Simulation summary

trigonal Rb2LiCrI6 (#164), -0.75% biaxial strain in the (0001) plane / PBEsol+DMFT / highest long-lived on-site d-electron moment in the paramagnetic (PM) phase 3.330 μ_B / highest instantaneous on-site magnetic moment of the d electrons 3.516 μ_B
rhombohedral NbCo3 (#166) / PBEsol+DMFT / highest long-lived on-site d-electron moment in the paramagnetic (PM) phase 0.265 μ_B / highest instantaneous on-site magnetic moment of the d electrons 1.735 μ_B / quasiparticle mass enhancement 1.534
L10 CoPt / PBEsol+DMFT / highest long-lived on-site d-electron moment in the paramagnetic (PM) phase 1.214 μ_B / highest instantaneous on-site magnetic moment of the d electrons 1.778 μ_B / quasiparticle mass enhancement 2.711
orthorhombic VGeO4 (#65) / PBEsol+DMFT / highest long-lived on-site d-electron moment in the paramagnetic (PM) phase 0.899 μ_B / highest instantaneous on-site magnetic moment of the d electrons 1.543 μ_B / quasiparticle mass enhancement 3.702
cubic Fe (#225) / PBEsol+DMFT / highest long-lived on-site d-electron moment in the paramagnetic (PM) phase 0.612 μ_B / highest instantaneous on-site magnetic moment of the d electrons 1.912 μ_B / quasiparticle mass enhancement 1.882
TaVS2Se2 (R3m) / PBEsol+DMFT / highest long-lived on-site d-electron moment in the paramagnetic (PM) phase 0.578 μ_B / highest instantaneous on-site magnetic moment of the d electrons 1.862 μ_B / quasiparticle mass enhancement 1.333
Mo3Co3Cu (R3m), at 8 GPa / PBEsol+DMFT / highest long-lived on-site d-electron moment in the paramagnetic (PM) phase 0.394 μ_B / highest instantaneous on-site magnetic moment of the d electrons 1.748 μ_B / quasiparticle mass enhancement 1.514
RuPt2AgIr4 (R-3m), on the lattice of RuPt2AgCu4 / PBEsol+DMFT / highest long-lived on-site d-electron moment in the paramagnetic (PM) phase 0.952 μ_B / highest instantaneous on-site magnetic moment of the d electrons 1.748 μ_B
TaVNi4 (Pmmn) / PBEsol+DMFT / highest long-lived on-site d-electron moment in the paramagnetic (PM) phase 0.289 μ_B / highest instantaneous on-site magnetic moment of the d electrons 1.898 μ_B / quasiparticle mass enhancement 1.309
trigonal Fe2Pt7 (#162) / PBEsol+DMFT / highest long-lived on-site d-electron moment in the paramagnetic (PM) phase 2.822 μ_B / highest instantaneous on-site magnetic moment of the d electrons 2.977 μ_B
tetragonal Nb8Re (#139), at 8 GPa / PBEsol+DMFT / highest long-lived on-site d-electron moment in the paramagnetic (PM) phase 0.097 μ_B / highest instantaneous on-site magnetic moment of the d electrons 1.730 μ_B / quasiparticle mass enhancement 1.096
hexagonal Ba3Mn2O3S4 (#173) / PBEsol+DMFT / highest long-lived on-site d-electron moment in the paramagnetic (PM) phase 4.021 μ_B / highest instantaneous on-site magnetic moment of the d electrons 4.151 μ_B
trigonal Hf3FeCo2 (#164), +4.5% shear strain between [11-20] and [1-100] / PBEsol+DMFT / highest long-lived on-site d-electron moment in the paramagnetic (PM) phase 0.506 μ_B / highest instantaneous on-site magnetic moment of the d electrons 1.685 μ_B / quasiparticle mass enhancement 1.684
rhombohedral PdNi5Te6Se2 (#160) / PBEsol+DMFT / highest long-lived on-site d-electron moment in the paramagnetic (PM) phase 0.121 μ_B / highest instantaneous on-site magnetic moment of the d electrons 1.039 μ_B / quasiparticle mass enhancement 1.241
rhombohedral TiTaV2O6 (#146) / PBEsol+DMFT / highest long-lived on-site d-electron moment in the paramagnetic (PM) phase 2.668 μ_B / highest instantaneous on-site magnetic moment of the d electrons 2.830 μ_B
orthorhombic FeB (#63), +0.5% uniaxial strain along [010] / PBEsol+DMFT / highest long-lived on-site d-electron moment in the paramagnetic (PM) phase 0.810 μ_B / highest instantaneous on-site magnetic moment of the d electrons 1.847 μ_B / quasiparticle mass enhancement 2.330